Simulation summary

formula	system	functional	remark	result
clean cobalt (0001) surface	H2O adsorbed on a full inhibitor layer of bis(dimethylamino)dimethylsilane (bound by SiMe2(NMe2)2 → SiC6H17N2* + ½ H2; 0.7 per nm²), 1.47 nm² cell	transition-state theory on optB88-vdW//r2SCAN+rVV10	r2SCAN+rVV10 missed its lab check on layers' densities and losses	Arrhenius activation energy of molecular desorption at 250 °C 0.31 eV; 150 °C rate constant for desorption as the intact molecule, as log10(k/s⁻¹) 11.3; 250 °C rate constant for desorption as the intact molecule, as log10(k/s⁻¹) 12.0; 350 °C rate constant for desorption as the intact molecule, as log10(k/s⁻¹) 12.5; 450 °C rate constant for desorption as the intact molecule, as log10(k/s⁻¹) 12.8
amorphous Si$_3$N$_4$ with 4.3×10¹⁴ cm⁻² NH$_2$ and 4.3×10¹⁴ cm⁻² NH	HfCl4 adsorbed on a full inhibitor layer of methanesulfonic acid (bound by MeSO3H + NH2* → CH3SO3* + NH3; 3.4 per nm²), less one molecule per cell,, 1.16 nm² cell	transition-state theory on optB88-vdW//r2SCAN+rVV10	not checked against measurements; a better pose may have been missed; one patch of a glass that a learned potential made; the slab has a lower form; with estimated vibrations	Arrhenius activation energy of molecular desorption at 250 °C 1.28 eV; 150 °C rate constant for desorption as the intact molecule, as log10(k/s⁻¹) 2.9; 250 °C rate constant for desorption as the intact molecule, as log10(k/s⁻¹) 5.8; 350 °C rate constant for desorption as the intact molecule, as log10(k/s⁻¹) 7.8
amorphous HfO$_2$ film surface with an areal OH density of 6.7/nm²	Mo(C6H6)2 adsorbed, 1.19 nm² cell	transition-state theory on optB88-vdW//r2SCAN+rVV10	not checked against measurements; a structure isn't fully relaxed; one patch of a glass that a learned potential made	Arrhenius activation energy of molecular desorption at 250 °C 1.12 eV; 150 °C rate constant for desorption as the intact molecule, as log10(k/s⁻¹) 3.1; 250 °C rate constant for desorption as the intact molecule, as log10(k/s⁻¹) 5.7; 350 °C rate constant for desorption as the intact molecule, as log10(k/s⁻¹) 7.4; 450 °C rate constant for desorption as the intact molecule, as log10(k/s⁻¹) 8.6
methylated a-SiO$_2$ slab modeling SiOCH, bearing 2.8 Si-CH$_3$ groups and 1.4 OH groups per nm²	(tert-butyl)phosphine adsorbed, 1.45 nm² cell	transition-state theory on HSE06-D3(BJ)//r2SCAN+rVV10	not checked against measurements; one patch of a glass that a learned potential made; the slab may have a lower form	Arrhenius activation energy of molecular desorption at 250 °C 0.65 eV; 150 °C rate constant for desorption as the intact molecule, as log10(k/s⁻¹) 8.9; 250 °C rate constant for desorption as the intact molecule, as log10(k/s⁻¹) 10.4; 350 °C rate constant for desorption as the intact molecule, as log10(k/s⁻¹) 11.4; 450 °C rate constant for desorption as the intact molecule, as log10(k/s⁻¹) 12.1
clean tungsten (110) surface	WOCl4 adsorbed on a full inhibitor layer of butanethiol (bound by BuSH → C4H9* + S* + ½ H2; 2.7 per nm²), 1.48 nm² cell	transition-state theory on optB88-vdW//r2SCAN+rVV10	not checked against measurements; each molecule is taken to wait as the bound ion; the adsorbed precursor is ionized, so this holds only at about one per cell; with estimated vibrations	Arrhenius activation energy of molecular desorption at 400 °C 1.45 eV; 250 °C rate constant for desorption as the intact molecule, as log10(k/s⁻¹) 2.7; 400 °C rate constant for desorption as the intact molecule, as log10(k/s⁻¹) 5.8; 550 °C rate constant for desorption as the intact molecule, as log10(k/s⁻¹) 7.8
amorphous Al$_2$O$_3$ (OH density 7.2 nm⁻²) bearing the surface product of Mo(C$_6$H$_6$)$_2$ → Mo(C$_6$H$_6$)* + C$_6$H$_6$	H2 adsorbed, 1.11 nm² cell	transition-state theory on HSE06-D3(BJ)//r2SCAN+rVV10	not checked against measurements; one patch of a glass that a learned potential made; the precursor's own reaction is doubtful; the slab has a lower form	Arrhenius activation energy of molecular desorption at 250 °C 0.30 eV; 150 °C rate constant for desorption as the intact molecule, as log10(k/s⁻¹) 12.0; 250 °C rate constant for desorption as the intact molecule, as log10(k/s⁻¹) 12.7
amorphous Si$_2$N$_2$O substrate exposing 1.7 NH$_2$, 3.4 OH and 3.4 NH sites per square nanometer	MoF6 adsorbed, 1.18 nm² cell	transition-state theory on rev-vdW-DF2//r2SCAN+rVV10	not checked against measurements; includes a surface proton's move; one patch of a glass that a learned potential made; the slab has a lower form	Arrhenius activation energy of molecular desorption at 250 °C 0.89 eV; 150 °C rate constant for desorption as the intact molecule, as log10(k/s⁻¹) 7.9; 250 °C rate constant for desorption as the intact molecule, as log10(k/s⁻¹) 9.9; 350 °C rate constant for desorption as the intact molecule, as log10(k/s⁻¹) 11.3; 450 °C rate constant for desorption as the intact molecule, as log10(k/s⁻¹) 12.3
clean molybdenum (110) surface	MoCl5 adsorbed on a full inhibitor layer of HCOOH (bound by HCOOH → CHO2* + ½ H2; 7.2 per nm²), less one molecule per cell,, 1.54 nm² cell	transition-state theory on rev-vdW-DF2//r2SCAN+rVV10	not checked against measurements; with estimated vibrations	Arrhenius activation energy of molecular desorption at 400 °C 1.96 eV; 250 °C rate constant for desorption as the intact molecule, as log10(k/s⁻¹) -0.8; 400 °C rate constant for desorption as the intact molecule, as log10(k/s⁻¹) 3.4; 550 °C rate constant for desorption as the intact molecule, as log10(k/s⁻¹) 6.1
amorphous Ta$_2$O$_5$ film surface with an areal OH density of 4.7/nm²	HfCl4 adsorbed, 1.27 nm² cell	transition-state theory on rev-vdW-DF2//r2SCAN+rVV10	not checked against measurements; one patch of a glass that a learned potential made; the slab has a lower form	Arrhenius activation energy of molecular desorption at 250 °C 1.72 eV; 150 °C rate constant for desorption as the intact molecule, as log10(k/s⁻¹) -2.7; 250 °C rate constant for desorption as the intact molecule, as log10(k/s⁻¹) 1.3; 350 °C rate constant for desorption as the intact molecule, as log10(k/s⁻¹) 3.9; 450 °C rate constant for desorption as the intact molecule, as log10(k/s⁻¹) 5.8
clean ruthenium (0001) surface	(cyclopentadienyl)tris(dimethylamido)hafnium adsorbed on a full inhibitor layer of 2,2,6,6-tetramethyl-3,5-heptanedione (enol) (bound by Hthd → C11H19O2* + ½ H2; 1.9 per nm²), less one molecule per cell,, 1.57 nm² cell	transition-state theory on optB88-vdW//r2SCAN+rVV10	not checked against measurements; with estimated vibrations	Arrhenius activation energy of molecular desorption at 250 °C 2.17 eV; 150 °C rate constant for desorption as the intact molecule, as log10(k/s⁻¹) -2.0; 250 °C rate constant for desorption as the intact molecule, as log10(k/s⁻¹) 3.0; 350 °C rate constant for desorption as the intact molecule, as log10(k/s⁻¹) 6.3
amorphous TiO$_2$ film surface with an areal OH density of 4.1/nm²	tricarbonyl(trimethylenemethane)ruthenium adsorbed on a full inhibitor layer of acetylacetone (enol) (bound by Hacac + OH* → C5H7O2* + H2O; 2.0 per nm²), less one molecule per cell,, 1.46 nm² cell	transition-state theory on r2SCAN+rVV10	not checked against measurements; one patch of a glass that a learned potential made; with estimated vibrations	Arrhenius activation energy of molecular desorption at 250 °C 0.67 eV; log10 of the desorption prefactor of the molecularly adsorbed species in s⁻¹ at 250 °C 17.6; 150 °C rate constant for desorption as the intact molecule, as log10(k/s⁻¹) 9.5; 250 °C rate constant for desorption as the intact molecule, as log10(k/s⁻¹) 11.1; 350 °C rate constant for desorption as the intact molecule, as log10(k/s⁻¹) 12.1
clean copper (111) surface	bis(cyclopentadienyl)ruthenium adsorbed on a full inhibitor layer of ethanol (bound by EtOH → C2H5O* + ½ H2; 4.7 per nm²), 1.48 nm² cell	transition-state theory on rev-vdW-DF2//r2SCAN+rVV10	not checked against measurements; the inhibitors move aside, over an unknown barrier; with estimated vibrations	Arrhenius activation energy of molecular desorption at 250 °C 0.34 eV; 150 °C rate constant for desorption as the intact molecule, as log10(k/s⁻¹) 12.2; 250 °C rate constant for desorption as the intact molecule, as log10(k/s⁻¹) 13.0
clean C54-TiSi$_2$(001)	tetrakis(dimethylamido)hafnium adsorbed on a full inhibitor layer of 3-hexyne (bound by hexyne → C6H9* + H*; 2.6 per nm²), less one molecule per cell,, 1.57 nm² cell	transition-state theory on rev-vdW-DF2//r2SCAN+rVV10	not checked against measurements; the slab has a lower form; with estimated vibrations	Arrhenius activation energy of molecular desorption at 250 °C 1.57 eV; 150 °C rate constant for desorption as the intact molecule, as log10(k/s⁻¹) 5.3; 250 °C rate constant for desorption as the intact molecule, as log10(k/s⁻¹) 8.9; 350 °C rate constant for desorption as the intact molecule, as log10(k/s⁻¹) 11.4